First-principles data

## reaction Ru(C6H6)(tmm)* → Ru(tmm)* + C6H6* on Ru(0001) precovered with 10.1 H per nm², 1.59 nm² cell, tmm: trimethylenemethane
harmonic transition-state theory on RPBE//rev-vdW-DF2 results
remark: the search may have missed a lower arrangement of the layer; any barrier to entering the layer is left out; DFT didn't follow the whole path; may be too fast, as any rise to the separated fragments isn't counted
log10(reaction probability per collision from the gas) at 300 °C, site blocking by the layer ignored: -16.1

## elementary step Mo(PF3)6* → Mo(PF3)5* + PF3* on Mo(110) at an H precoverage of 4.6 nm⁻², A = 1.75 nm²
harmonic transition-state theory on RPBE//rev-vdW-DF2 results
remark: any barrier to entering the layer is left out; only an estimate, as no saddle converged; may be too fast, as any rise to the separated fragments isn't counted
log10(reaction probability per collision from the gas) at 300 °C, site blocking by the layer ignored: -16.6

## (CH3)3CNH2* decomposition to CH3C(CH2)(CH3)NH2* and H* on the (111) face of rhodium carrying 1.9 acetylacetonate groups per square nanometer, 1.57 nm² cell, acac: acetylacetonate
harmonic transition-state theory on r2SCAN+rVV10//rev-vdW-DF2 results
remark: the same calculation in rev-vdW-DF2 missed its lab check on clean surfaces' barriers; any barrier to entering the layer is left out; the slab's lower magnetic state isn't used; may be too fast, as any rise to the separated fragments isn't counted
log10(reaction probability per collision from the gas) at 300 °C, site blocking by the layer ignored: 0.0

## the reaction Ir(MeCp)(cod)* → Ir(MeCp)* + cod* on Ir(211) precovered with 7.7 O per nm², 1.82 nm² cell, cod: 1,5-cyclooctadiene
harmonic transition-state theory on r2SCAN+rVV10//rev-vdW-DF2 results
remark: the same calculation in rev-vdW-DF2 missed its lab check on clean surfaces' barriers; DFT didn't follow the whole path; may be too fast, as any rise to the separated fragments isn't counted
log10(reaction probability per collision from the gas) at 300 °C, site blocking by the layer ignored: 0.0